Computed values

Compound  Symmetry  Functional  Result  experimental value
cesium zinc telluride Cs2ZnTe2  P4_2/mcm  r2SCAN+rVV10, quasi-harmonic to first order  r²SCAN orientation-averaged coefficient of linear thermal expansion at room temperature 23.7 10⁻⁶/K; thermodynamic Gruneisen parameter γ_th at room temperature from the r2SCAN meta-GGA 1.16; constant-volume thermal pressure coefficient at room temperature from the r2SCAN functional 1.13 MPa/K; axial thermal expansivity along a at room temperature from r²SCAN 27.9 10⁻⁶/K; linear thermal expansion coefficient along the b axis at room temperature (r2SCAN) 27.9 10⁻⁶/K; thermal expansion coefficient along the c axis at room temperature calculated with r2SCAN 15.4 10⁻⁶/K  -
sodium erbium palladium oxide NaErPd6O8  Pm-3  r2SCAN, quasi-harmonic to first order  r²SCAN orientation-averaged coefficient of linear thermal expansion at room temperature 7.3 10⁻⁶/K; average linear thermal expansion coefficient from 300 to 1000 K calculated with r2SCAN 8.8 10⁻⁶/K; thermodynamic Gruneisen parameter γ_th at room temperature from the r2SCAN meta-GGA 1.38; constant-volume thermal pressure coefficient at room temperature from the r2SCAN functional 3.86 MPa/K  -
KF  Fm-3m  r2SCAN, quasi-harmonic to first order  r²SCAN orientation-averaged coefficient of linear thermal expansion at room temperature 31.0 10⁻⁶/K; thermodynamic Gruneisen parameter γ_th at room temperature from the r2SCAN meta-GGA 1.52; constant-volume thermal pressure coefficient at room temperature from the r2SCAN functional 3.12 MPa/K  linear thermal expansion coefficient 31.4 10⁻⁶/K (300 K), Grüneisen parameter 1.45 (298 K, thermal expansion)
MgCa2TeO6  P2_1/c  r2SCAN, quasi-harmonic to first order  r²SCAN orientation-averaged coefficient of linear thermal expansion at room temperature 9.5 10⁻⁶/K; average linear thermal expansion coefficient from 300 to 1000 K calculated with r2SCAN 11.1 10⁻⁶/K; thermodynamic Gruneisen parameter γ_th at room temperature from the r2SCAN meta-GGA 1.43; constant-volume thermal pressure coefficient at room temperature from the r2SCAN functional 3.85 MPa/K  -
Ta2Nb3V2B4C4  Immm  r2SCAN, quasi-harmonic to first order  r²SCAN orientation-averaged coefficient of linear thermal expansion at room temperature 5.3 10⁻⁶/K; average linear thermal expansion coefficient from 300 to 1000 K calculated with r2SCAN 6.6 10⁻⁶/K; thermodynamic Gruneisen parameter γ_th at room temperature from the r2SCAN meta-GGA 1.68; constant-volume thermal pressure coefficient at room temperature from the r2SCAN functional 4.75 MPa/K  -
gallium vanadium oxide GaVO4  C2/m  r2SCAN, quasi-harmonic to first order  r²SCAN orientation-averaged coefficient of linear thermal expansion at room temperature 7.7 10⁻⁶/K; average linear thermal expansion coefficient from 300 to 1000 K calculated with r2SCAN 8.9 10⁻⁶/K; thermodynamic Gruneisen parameter γ_th at room temperature from the r2SCAN meta-GGA 1.22; constant-volume thermal pressure coefficient at room temperature from the r2SCAN functional 3.21 MPa/K  -
Be2BPN4  I-4  r2SCAN, quasi-harmonic to first order  r²SCAN orientation-averaged coefficient of linear thermal expansion at room temperature 3.0 10⁻⁶/K; average linear thermal expansion coefficient from 300 to 1000 K calculated with r2SCAN 5.7 10⁻⁶/K; thermodynamic Gruneisen parameter γ_th at room temperature from the r2SCAN meta-GGA 0.95; constant-volume thermal pressure coefficient at room temperature from the r2SCAN functional 2.41 MPa/K  -
CaY2Al6  I41/amd  r2SCAN, quasi-harmonic to first order  r²SCAN orientation-averaged coefficient of linear thermal expansion at room temperature 12.3 10⁻⁶/K; average linear thermal expansion coefficient from 300 to 1000 K calculated with r2SCAN 13.1 10⁻⁶/K; thermodynamic Gruneisen parameter γ_th at room temperature from the r2SCAN meta-GGA 1.47; constant-volume thermal pressure coefficient at room temperature from the r2SCAN functional 2.77 MPa/K  -